According to r2SCAN+rVV10, a surface O atom (bonded to 3 Hf, and to Si of the adsorbate; 0.9 Å below the adsorbate-free surface's top heavy atom) beside intact adsorbed SiBr4 on hydroxylated monoclinic HfO2(-111), with 2.3 terminal OH and 2.3 bridging OH per nm² (coverage 0.76 per nm²) (remark: partly dissociated, with a bond stretched by over 18%; at best metastable, as a reacted form is lower) has a shortest O-Hf bond distance of 2.20 angstrom, a d_max(O–Hf) of 2.58 angstrom and an interatomic distance of the O-Si bond (substrate to adsorbate) of 1.75 angstrom.